Simulation summary

When RhCl(CO) adsorbed on Rh(111) precovered with 6.0 N per nm² (1.01 nm² cell) is calculated with RPBE//rev-vdW-DF2 (remark: the same calculation in rev-vdW-DF2 missed its lab check on clean surfaces; the layer has a lower arrangement that the search missed), the formation energy (against Rh(s), CH4(g), H2O(g), HCl(g) and H2(g)) is 1.82 eV and the change in adsorption energy from the clean surface (positive if weaker) is 0.69 eV.

When the SiHCl/Mo(321) adsorption system is calculated with r²SCAN+rVV10//rev-vdW-DF2 (remark: the same calculation in rev-vdW-DF2 missed its lab check), the formation energy (against SiH4(g), HCl(g) and H2(g)) is -3.35 eV.

When a-In-Ga-O (In:Ga = 1:5) containing an O_i defect (at a site where it rests at charge 0 as a peroxide ion, with O bonded to Ga at 1.96 Å, Ga at 1.98 Å, and O bonded to In at 2.06 Å, In at 2.26 Å, Fermi level at the conduction band minimum, against ½O2) is calculated with HSE06 (relaxed in HSE06) (remark: a learned potential made the glass; not checked against measurements, and a related check on crystals missed; one site in one model), the formation energy (charge 0) is 1.10 eV, the formation energy (charge -1) is 0.10 eV and the formation energy (charge -2) is -1.74 eV.

We ran HISS on interstitial Cl in amorphous InGaZnO4 of low density (5.53 g/cm³) (at a site where it rests at charge -1 as a chloride ion, with Cl bonded to Ga at 2.45 Å, In at 2.65 Å, In at 2.98 Å, Fermi level at the conduction band minimum, against ½Cl2) (remark: a learned potential made the glass; not checked against measurements; one site in one model) and found that its formation energy (charge -1) is -1.67 eV.

We ran DD-PBE0 on a-Ga-Zn-O (Ga:Zn = 2:1) containing an F_i defect (site where it relaxes to a fluoride ion in the -1 charge state, d(F–Zn) = 1.98 Å, d(F–Ga) = 2.21, 2.24 Å, E_F = E_C, μ_F = ½E(F2)) (remark: a learned potential made the glass; not checked against measurements; one site in one model; includes a lasting rearrangement of the glass) and found that its formation energy (charge -1) is -4.09 eV.

When the F dopant at the O site of amorphous In-Zn-O with cation ratio In:Zn = 5:1 (O site, d(O–Zn) = 1.87, 1.91 Å and d(O–In) = 2.03 Å in the pristine structure, E_F = E_CBM, chemical potentials from ½F2 and ½O2) is calculated with hybrid DFT (HSE06) (remark: a learned potential made the glass; not checked against measurements; one site in one model; includes a lasting rearrangement of the glass), the formation energy (charge -1) is 0.96 eV.

We ran HISS on interstitial H near the interface of HfO2/SiO2 on Si0.5Ge0.5(001) strained to Si (0.3 Å into the Si0.5Ge0.5 from interface 1, the upper (001) face of Si0.5Ge0.5 against SiO2, bonded to 1 Ge + 1 Si at charge +1, bonded to 1 Si at charge -1, Fermi level at the VBM of Si0.5Ge0.5, against H2 molecules) (remark: one site in one model; a lower state of another sort isn't counted; not checked against measurements) and found that its formation energy (charge 0) is 1.36 eV.

When the Si(CH3)(OC(CH3)(CHC(CH3)(O))) adsorbate on the (111) surface of iridium is calculated with rev-vdW-DF2 (remark: this method missed its lab check), the formation energy (against CH4(g), SiH4(g), H2O(g) and H2(g)) is 1.86 eV.

We ran r²SCAN+rVV10//rev-vdW-DF2 on CH2N adsorbed on Al/Ir-terminated IrAl(110) (remark: the same calculation in rev-vdW-DF2 missed its lab check) and found that its formation energy (against CH4(g), NH3(g) and H2(g)) is 1.14 eV.

We ran r²SCAN+rVV10//rev-vdW-DF2 on the CH3C(CH3)NC(CH3)(O)O/Cu(111) adsorption system (remark: the same calculation in rev-vdW-DF2 missed its lab check) and found that its formation energy (against CH4(g), NH3(g), H2O(g) and H2(g)) is 5.77 eV.

When Ru(acac) adsorbed on Ru(0001) (acac: acetylacetonate) is calculated with optB88-vdW//rev-vdW-DF2 (remark: the same calculation in rev-vdW-DF2 missed its lab check), the formation energy (against Ru(s), CH4(g), H2O(g) and H2(g)) is 4.82 eV.

When CH3CH(CH3)NCCH3 adsorbed on the Ni/Si-terminated NiSi(111) surface is calculated with rev-vdW-DF2 (remark: this method missed its lab check), the formation energy (against CH4(g), NH3(g) and H2(g)) is 2.85 eV.

We ran r²SCAN+rVV10//rev-vdW-DF2 on adsorbed TaCl2 on Al-terminated Al3Ta(110) (remark: the same calculation in rev-vdW-DF2 missed its lab check) and found that its formation energy (against Ta(s), HCl(g) and H2(g)) is -2.29 eV.

We ran DFT (r2SCAN) on a-In-Zn-O (In:Zn = 1:2) containing an F_i defect (site occupied as fluoride at defect charge -1, F shared by two In cations 2.16 and 2.23 Å away, electron chemical potential at the CBM, ½F2 reference state) (remark: a learned potential made the glass; not checked against measurements; one site in one model) and found that its formation energy (charge -1) is -3.06 eV.

When a-In-Ga-O (In:Ga = 1:2) containing an O_i defect (at a site where it rests at charge 0 as a peroxide ion, with O bonded to Ga at 1.97 Å, Ga at 1.99 Å, and O bonded to Ga at 2.13 Å, In at 2.23 Å, Fermi level at the conduction band minimum, against ½O2) is calculated with DFT (r2SCAN) (remark: a learned potential made the glass; not checked against measurements, and a related check on crystals missed; a single hole may be bound too weakly; one site in one model), the formation energy (charge -1) is 0.43 eV.

We ran hybrid DFT (HSE06) on a Ga vacancy near the interface of Al2O3 on GaN(0001) (0.8 Å into the GaN from interface 1, the Ga face, (0001), of GaN against Al2O3, at a site bonded to 3 N + 1 O, Fermi level at the VBM of GaN, against α-Ga) (remark: one site in one model; the defect moves or rebonds away from this site; includes a wider rearrangement of the stack; not converged with the cell's size; a hybrid's energy for a metal is a doubtful reference; not checked against measurements) and found that its formation energy (charge +4) is 1.73 eV, its formation energy (charge +3) is 1.95 eV, its formation energy (charge +2) is 3.52 eV and its formation energy (charge +1) is 5.47 eV.

When Co(iPr-dad) adsorbed on Si-terminated CoSi2(111) (iPr-dad: 1,4-diisopropyl-1,4-diazabutadiene) is calculated with rev-vdW-DF2 (remark: this method missed its lab check), the formation energy (against Co(s), CH4(g), NH3(g) and H2(g)) is 5.42 eV.

We ran RPBE//rev-vdW-DF2 on H atom adsorbed on the Si-terminated (112) surface of tetragonal MoSi2 (remark: the same calculation in rev-vdW-DF2 missed its lab check) and found that its formation energy (against H2(g)) is -0.47 eV.

We ran DD-PBE0 on F on O's site in amorphous In-Ga-Zn oxide (In:Ga:Zn = 10:1:1) (at an O site originally bonded to Ga at 1.84 Å, In at 2.04 Å, In at 2.14 Å, Fermi level at the conduction band minimum, against ½F2 and ½O2) (remark: a learned potential made the glass; not checked against measurements; one site in one model) and found that its formation energy (charge +1) is -0.68 eV.

When interstitial O in amorphous In-Zn oxide (In:Zn = 2:1) (at a site where it rests at charge 0 as a peroxide ion, with O bonded to In at 2.07 Å, In at 2.37 Å, and O bonded to Zn at 2.02 Å, In at 2.26 Å, In at 2.28 Å, Fermi level at the conduction band minimum, against ½O2) is calculated with hybrid DFT (HSE06) (remark: a learned potential made the glass; not checked against measurements, and a related check on crystals missed; one site in one model; includes a lasting rearrangement of the glass), the formation energy (charge -2) is -0.57 eV.

When indium on the aluminum site near the interface of a-Al2O3 on a-InGaZn4O7 (5.3 Å into the amorphous Al2O3 from interface 1, at a site bonded to 4 O, Fermi level at the VBM of amorphous InGaZn4O7, against tetragonal In and fcc Al) is calculated with DFT (r2SCAN) (remark: one site in one model; not checked against measurements), the formation energy (charge 0) is 4.20 eV.

When interstitial O in amorphous Ga-Zn oxide (Ga:Zn = 1:2) (at a site where it rests at charge 0 as a peroxide ion, with O bonded to Zn at 1.92 Å, Zn at 2.08 Å, and O bonded to Ga at 1.88 Å, Zn at 2.03 Å, Fermi level at the conduction band minimum, against ½O2) is calculated with hybrid DFT (HSE06) (remark: a learned potential made the glass; not checked against measurements, and a related check on crystals missed; a single hole may be bound too weakly; one site in one model), the formation energy (charge -1) is -0.27 eV.

We ran rev-vdW-DF2 on SiCl3 adsorbed on the Si-terminated C54-TiSi2(111) surface precovered with 8.8 Si atoms/nm² (supercell area of 1.36 nm²) (remark: this method missed its lab check on clean surfaces) and found that its formation energy (against HCl(g), SiH4(g) and H2(g)) is -3.18 eV and its change in adsorption energy from the clean surface (positive if weaker) is 0.08 eV.

We ran hybrid DFT (HSE06) on an O vacancy holding two H in amorphous In-Ga-Zn oxide (In:Ga:Zn = 3:1:1) (mean over sites, Fermi level at the conduction band minimum, against ½O2 and ½H2) (remark: a learned potential made the glass; not checked against measurements) and found that its formation energy (charge +2) is 2.07 eV and its formation energy (charge 0) is 3.76 eV.